Calculated properties

DFT-PBE predicts that the point defect Fe_Co in CoNiTi2O6 in R3 (1 in every 4 substituted) has an energy of substitution of -0.58 eV. DFT-PBEsol gives the point defect Pb_Li in cubic CsLiMoO4 (1 in every 4 substituted) an energy of substitution of 4.96 eV. DFT-PBEsol gives the point defect Mo_Nb in Li2NbAsO6 in R3 (1 in every 4 substituted) an energy of substitution of 2.80 eV. DFT-PBE gives the point defect Ga_Zn in VZn3 in Pm-3m (1 in every 24 substituted) an energy of substitution of -0.51 eV. r2SCAN+rVV10 gives the point defect Ge_Si (next to 4 Si) in SiSn in P3m1 (1 in every 12 substituted) (remark: doubtful: it includes the strain energy of another functional's geometry) an energy of substitution of -0.16 eV. MACE-MPA-0 (machine-learned potential) predicts that the point defect Cd_Re in ReRu3 in P6_3/mmc (1 in every 6 substituted) has an energy of substitution of 2.04 eV. PBE+D3(BJ) predicts that the point defect Ba_Ca in cotunnite-type CaH2 (1 in every 8 substituted) (remark: doubtful: it includes the strain energy of another functional's geometry) has an energy of substitution of 0.71 eV. revTPSS gives the point defect Zr_Nb in VTaNbC3 in P3m1 (1 in every 4 substituted) (remark: doubtful: it includes the strain energy of another functional's geometry) an energy of substitution of -0.67 eV.